At the TM level, trigonal Hg2 Sb2 Zn1 [P3m1] (remark: doubtful: the cell isn't fully relaxed) shows a cell volume per atom of 24.9 Å³/atom. At the optB88-vdW level, trigonal Pt1 S6 Sn1 Ti1 [P-31c] shows a directional harmonic mean hole mass ⟨1/m_h*⟩⁻¹ of 1.015 mₑ. According to r²SCAN+rVV10, monoclinic Mo1 Se1 Te1 [Cm] (-0.5% equibiaxial strain in (100)) has a largest Te–ligand distance in the first coordination shell of 2.720 angstrom and a lattice strain perpendicular to the (100) planes of 0.244 %. At the DFT (r2SCAN) level, orthorhombic Al2 Co1 Ga1 [Cmcm] ((010) in-plane biaxial strain of -3%, no out-of-plane cell relaxation) shows a mean nearest-neighbor separation of 2.404 angstrom, a minimum first-shell coordination distance d_min of Al of 2.384 angstrom and a largest Al–ligand distance in the first coordination shell of 2.384 angstrom. According to r²SCAN+rVV10, cubic Mo6 Pb1 Sn1 [Pm-3] has a mean density of states in a window of roughly ±0.2 eV centred on E_F of 0.553 states/eV per atom. At the DFT (LDA) level, L21 MnCo2Ge (-1.5% equibiaxial strain in (001)) shows a cell volume per atom of 10.8 Å³/atom. At the PET-MAD-S 1.6+D3(BJ) (machine-learned potential) level, trigonal Ga1 H1 Si1 Sr1 [P3m1] (remark: without LO-TO splitting) shows a top zone-centre optical mode of 1123 1/cm. According to DFT (r2SCAN), trigonal Ga1 N6 Sc4 Y1 [P3m1] has a directional harmonic mean hole mass ⟨1/m_h*⟩⁻¹ of 0.614 mₑ, a polycrystalline shear modulus in the Voigt-Reuss-Hill approximation of 123.9 GPa, a Young's modulus (Voigt–Reuss–Hill average) of 309.4 GPa, an elastic modulus C11 of 395.2 GPa and an elastic modulus C12 of 125.6 GPa.